Simulation summary

| crystal | symmetry | system | functional | remark | result | experimental value |
|---|---|---|---|---|---|---|
| Al4AgNi | P3m1 | - | DFT (r2SCAN) | - | reflectance at 589 nm 71.03 %; refractive index at 589 nm 2.594; extinction coefficient at 589 nm 4.785; refractive index at 193 nm 0.626; extinction coefficient at 193 nm 2.129 | - |
| ordered Ba1.5Sr0.5RhO4 | P-3m1 | - | DFT (PBEsol) | - | volume 17 Å³/atom | - |
| In3Sc4Te | Cmmm | lattice parameters set to Sc4Bi3Te values | TM | - | calculated band gap 0.0 eV | - |
| AuCl3 | P2_1/c | - | GW (G0W0 from r2SCAN) | - | onset of strong absorption (10 per μm) 3.511 eV; reflectance at 589 nm 13.92 %; refractive index at 589 nm 2.190; extinction coefficient at 589 nm 0.000; refractive index at 193 nm 1.566; extinction coefficient at 193 nm 1.266 | - |
| Ba4CoAu | C2/m | - | hybrid DFT (HSE06) | - | lowest optical phonon at the zone centre (negative if imaginary) 31.51 cm⁻¹ | - |
| Ni7AlGe2 | I4/mmm | +1.5% biaxial strain in the (001) plane | MACE-MPA-0 (machine-learned potential) | - | energy relative to the unstrained cell 1.677 meV/atom; mean in-plane stress, positive in tension 1.365 GPa | - |
| LaLi3As2 | P-3m1 | - | MGGAC | - | mean electron effective mass 0.37 m_e | - |
| Cu5NiPt4 | P4/mmm | - | DFT (PBEsol) | - | density of states within about 0.2 eV of the Fermi level 1.034 states/eV per atom; spin polarisation near the Fermi level -17.68 %; largest spin moment on one atom 0.267 μB | - |
| ordered CuZn0.5Cd0.5GaS3 | P1 | (001) in-plane biaxial strain of +2.4%, no out-of-plane cell relaxation | hybrid DFT (HSE06) | - | calculated band gap 1.5 eV | - |
| K3TeO3F3 | R3 | - | DFT (PBEsol) | - | bulk modulus 34 GPa | - |
| RbBrF2 | R-3m | on the lattice of CsBrF2 | DFT (PBEsol) | - | shear modulus (Hill average) 2.25 GPa; Young's modulus (Hill average) 5.99 GPa; elastic constant C11 10.75 GPa; elastic constant C12 2.69 GPa; elastic constant C13 3.62 GPa | - |
| Cr3Mn4 | I4/mmm | - | r2SCAN+rVV10 | - | density of states within about 0.2 eV of the Fermi level 1.093 states/eV per atom | - |
| α-Li3N | - | under biaxial strain of +2% in the (0001) plane | AM05 | doubtful | mean electronic relative permittivity 5.962; long-wavelength refractive index (mean over directions) 2.442 | unstrained Li3N (P6/mmm): refractive index = 2.12 (at 589 nm, only one index listed) |
| Zn3BeSSe3 | Cm | - | PET-OMat-S (machine-learned potential) | - | shear modulus (Hill average) 32.87 GPa; Young's modulus (Hill average) 83.87 GPa; Poisson's ratio (Hill average) 0.276; longitudinal speed of sound in a polycrystal 4.772 km/s; transverse speed of sound in a polycrystal 2.656 km/s; elastic Debye temperature 318.6 K | - |
| CS2 | P4_2/mnm | - | GLLB-SC | doubtful | mean electron effective mass 1.59 m_e | - |
| Sn2NbS3Se3 | R3 | at 2 GPa | r2SCAN+rVV10 | - | lattice constant a 6.462 Å; lattice constant c 17.24 Å; density 5.301 g/cm³; mean distance to the nearest neighbour 2.525 Å; shortest distance from Nb to its first shell of neighbours 2.367 Å; longest distance from Nb to its first shell of neighbours 2.367 Å | - |
| Li4NpO5 | I4/m | - | DFT (PBEsol) | - | shear modulus (Hill average) 57.56 GPa; Young's modulus (Hill average) 141.9 GPa; elastic constant C11 146.3 GPa; elastic constant C12 46.15 GPa; elastic constant C13 55.56 GPa; elastic constant C33 201.8 GPa | - |
| AlSiO3 | P-31m | - | GW (G0W0 from r2SCAN) | - | calculated band gap 8.1 eV | - |
| SnSi5N8 | Pm | +6.75% shear strain between [010] and [001] | LAK | - | mean electron effective mass 0.51 m_e | - |
| CaEu2Al6Ge6 | P-31m | -1.5% biaxial strain in the (0001) plane | DFT (r2SCAN) | - | density of states within about 0.4 eV of the Fermi level 0.887 states/eV per atom; spin polarisation near the Fermi level 90.54 %; largest spin moment on one atom 6.478 μB | - |
| ZnSnMg2O4 | P2/m | at 16 GPa | DFT (r2SCAN) | doubtful: the gap is so narrow that the bands may be inverted | hole mass (harmonic mean over directions) 0.754 m_e | - |
| Y2ScAlN4 | Pmmm | - | r2SCAN+rVV10 | - | hole mass (harmonic mean over directions) 0.362 m_e | - |
| Sc5PtAg4 | P4/mmm | - | PET-OMat-S (machine-learned potential) | - | elastic constant C44 42.87 GPa; Poisson's ratio (Hill average) 0.358; longitudinal speed of sound in a polycrystal 4.107 km/s; transverse speed of sound in a polycrystal 1.930 km/s; elastic Debye temperature 238.9 K | - |
| Ag8Nb | I4/mmm | - | DFT (PBEsol) | - | bulk modulus 126 GPa | - |